Within MACE-MPA-0 (machine-learned potential), Sr2FeTaO6 (P4/mmm) (+1.5% uniaxial strain along [100], other dimensions held) is found to have a strain energy per atom of 2.607 meV atom⁻¹ and an applied uniaxial stress (σ > 0 for tension) of 4.134 GPa.
Within GGA-PBEsol, a 2D sheet of Cl$_3$Ga (cell parameters taken from ScCl$_3$) is found to have an electron affinity of 4.51 eV.
Within optB88-vdW, BiO$_4$Sb (P$\bar{4}$m2) (P = 15 GPa) is found to have a calculated band-gap energy of 0.00 eV.
A 2D sheet of Hf$_2$SSe$_3$ was studied in GGA-PBE, where its calculated smallest direct gap equals 0.604 eV.
Within GGA-PBEsol, AlCu$_2$Ir (R3m) (cell parameters taken from AgCu$_2$Al) is found to have a density of states within about 0.2 eV of the Fermi energy of 0.507 states/eV per atom.
CdHgSTe (P3m1) (uniaxial strain ε = -0.75% along [11$\bar{2}$0]) was studied in GGA-PBEsol, where its lowest optical phonon frequency at Γ (imaginary shown as negative) equals 22.56 cm⁻¹.
Within DFT-LDA, InO$_3$Sc (C2/m) is found to have an E$_{form}$ of -2.79 eV/atom.
Within DFT-LDA, a 2D sheet of GaInSSe (+0.5% equibiaxial in-plane strain) is found to have an electron band mass of 0.19 m0.